Simulation summary

- AlFeNb [Amm2]: r2SCAN (remark: 31% if the elements aren't told apart) Wulff area fraction of the main facet family 22 %